Computed values

Y2O3(110) [Ia-3]/InTaO4(110) [P2/c] interface; r2SCAN+rVV10 with HSE06 band edges; valence offset (film less substrate): 0.34 eV; conduction offset (film less substrate): 0.66 eV
F-43m CdSe(100) on Fm-3m ScN(100); r2SCAN+rVV10 with HSE06 band edges; valence offset (film less substrate): -0.76 eV; conduction offset (film less substrate): -0.29 eV